Calculated properties

r2SCAN+U+rVV10 (on a learned potential's structures, which DFT didn't relax again where its forces were small, with any size correction from that potential's own relaxations) gives Na2FeCl4 (space group Pbam) (ion: Na, by: vacancy, directions: 1) a V_Na hopping barrier E_mig for the easiest percolating pathway of 0.21 eV.